First-principles data

LC-ωPBE-D3(BJ)/SMD//B3LYP-D4 gives the aqueous oxidation of the Ge-Si bond of GeH-Si at a corner of a ten-atom cage cut from silicon and capped with H, as on a (111) face, with Si elsewhere (a cluster model of SiGe) by H2O2 (3 additional explicit water molecules, 1 M etchant, single-step oxidation, alternative to the lowest pathway found) (remark: this method missed its lab check; ωB97M-V's barriers for Ge and SiGe are far above those from measured etch rates) a Gibbs energy barrier at 25 °C (largest rise from the reactants or any minimum reached first) of 162.1 kJ/mol.
ωB97M-V//ωB97X-D3(BJ) predicts that the vapor-phase conversion of MoOCl3 and SiH(CH3)3 into MoH(O)Cl2 and SiCl(CH3)3 by exchange of ligands has a Eckart tunneling factor at the highest transition state (100 °C) of 1, a Eckart tunneling factor at the highest transition state (200 °C) of 1, a Eckart tunneling factor at the highest transition state (300 °C) of 1 and a Eckart tunneling factor at the highest transition state (400 °C) of 1.
scalar-relativistic r2SCAN predicts that a free pair of neutral carbon and barium atoms (lowest electronic state found, positive when Ba carries the partial positive charge) has a dipole moment (1.6 Å apart) of 6.20 D, a dipole moment (1.8 Å apart) of 6.92 D and a dipole moment (2 Å apart) of 6.95 D.
DFT (r2SCAN) gives a Ga atom (bonded to 5 O; 2.98 Å from the defect) at interstitial H (charge -1; as a hydroxyl; nearest metals Zn at 2.2 Å, In at 2.4 Å, In at 2.6 Å, In at 2.7 Å and Ga at 3.0 Å) in amorphous In-Ga-Zn-O (In:Ga:Zn = 3:1:2) (remark: such values missed their lab check; a learned potential made the glass; metals trap two of the electrons, and in HSE06 such forms are almost never as stable as charge +1) a quadrupole coupling C_Q of ⁷¹Ga of -21.8 MHz and a field-gradient asymmetry η of 0.39.
DFT (PBEsol) gives zirconium diarsenide (ZrAs2) [Pnma] (r²SCAN geometry, b < a < c setting) a mean Fermi velocity of 4.92 ×10⁵ m/s.
B2GP-PLYP-D3(BJ)//ωB97X-D3(BJ) gives the gas-phase dissociation GaCl2(NMe3) → GaCl(NMe3) + Cl (remark: not checked against measurements) a bond dissociation energy at 0 K of 2.67 eV.
rev-vdW-DF2 predicts that the reaction CH3C(C)N* → CH3CC* + N* on Mo(321) has a C-N distance in the transition state (breaking bond) of 1.78 Å, a magnitude of the transition state's imaginary frequency (rigid slab) of 460 cm-1, a net Bader charge on the adsorbate in the transition state of -2.17 e and a zero-point correction to the forward barrier of -0.07 eV.
DFT (r2SCAN) predicts that Al on Zr's site in Pb2ZrTiO6 [R3m] has a Bader charge of the Al atom (defect charge +1) of 2.58 e and a Bader charge of the Al atom (defect charge -1) of 2.59 e.
ωB97M-V//r2SCAN+rVV10 predicts that SiF4/a-InGaZnO4 with 6.9 surface OH groups per nm² (associative (non-dissociative) adsorption at 0.86 nm⁻²) (remark: not checked against measurements; one small patch, and a learned potential made the glass; the surface is metastable, as it has a lower form; a bond of the surface opens) has an adsorption energy (negative if bound) of -1.34 eV.
r2SCAN + T-matrix and Boltzmann transport gives Co replacing Si (Co_Si) in 4H-carborundum (4H phase, 1×10²⁰ cm⁻³ defects on Si h sites, charge state +1, without free-carrier scattering, orientationally averaged) (remark: this method missed its lab check on dopants that give free carriers; the defect's scattering is probably a little low) a lattice thermal conductivity at 300 K (free paths limited by boundaries to 20 nm) of 25.0 W/(m K), a lattice thermal conductivity at 300 K (free paths limited by boundaries to 100 nm) of 54.4 W/(m K) and a lattice thermal conductivity at 300 K (free paths limited by boundaries to 1000 nm) of 109 W/(m K).
harmonic transition-state theory on r2SCAN+rVV10//rev-vdW-DF2 gives CH3C(NH)NH2* → CH3C(N)NH2* + H* on Co(0001) (remark: the same calculation in rev-vdW-DF2 missed its lab check on barriers) a log10 of the forward rate constant in s⁻¹ (200 °C) of 5.1, a log10 of the forward rate constant in s⁻¹ (300 °C) of 6.6, a log10 of the forward rate constant in s⁻¹ (400 °C) of 7.6, a log10 of the backward rate constant in s⁻¹ (300 °C, per site at unit coverages) of -2.3 and a log10 of the reaction probability per collision from the gas (300 °C) of 0.0.
r2SCAN+rVV10 predicts that the reaction Hf(NMe2)4 → Hf(NMe2)3* + NMe2* (dissociative adsorption) on InP(110) clean surface (surface supercell of 1.47 nm²) (remark: the saddle may be that of another motion) has a Hf-P distance at the transition state (a bond that the reaction forms) of 2.57 Å, a N-In distance at the transition state (a bond that the reaction forms) of 2.12 Å, a Hf-N distance at the transition state (a bond that the reaction breaks) of 3.78 Å and a lower bound on the transition state's imaginary frequency of 29 cm-1.